| Compound | Symmetry | Method | Remark | DOS within ~0.2 eV of EF [states/eV per atom] | Spin polarization ratio near the Fermi energy [%] |
|---|---|---|---|---|---|
| GdGa3B3 | R3m, no. 160 | DFT-PBEsol | doubtful | 0.627 | -68.89 |